Simulation summary

| Crystal | Space group | Case | Theory | Result |
|---|---|---|---|---|
| AsTiZr | - | film, in (100) orientation,, t ≈ 8 Å, outermost Ti atoms replaced with Sc | GGA-PBEsol | ⟨d_NN⟩ 2.701 Å; separation of the outermost nuclei along the surface normal 6.345 Å; d_NN between a substituted site and the rest of the film 2.719 Å |
| LiNi2Si | Fm-3m, #225 | (110) surface plane, 9.7 Å thick | GGA-PBEsol | surface energy 1.5 J m⁻² |
| Ir3Sc4 | R-3m, #166 | (0001) surface plane, 14.6 Å thick | r²SCAN | mean density of states in a window of roughly ±0.2 eV centred on E_F 0.579 states/eV per atom |
| Al2MgSSe3 | Cm, #8 | - | evGW0@r²SCAN | computed bandgap energy 3.9 eV |
| AsIn5Sb4 | I-4, #82 | (100) surface plane, 15.2 Å thick | HSE | VBM depth below vacuum 4.5 eV |
| Ta3Si | I-4 | (100) surface, 10.2 Å film | r²SCAN | work function Φ 4.1 eV |
| AgCdKSe2 | P-1, #2 | Li-for-Ag substitution (Li_Ag) (site 2 of 2), 1 of 6 replaced | GGA-PBEsol | substitution energy -1.4 eV |
| Mo3Ru5 | P-6m2, #187 | Fe-for-Mo substitution (Fe_Mo) (site 2 of 2), 8.33% Fe-doped | r²SCAN | mean density of states in a window of roughly ±0.4 eV centred on E_F 0.909 states/eV per atom |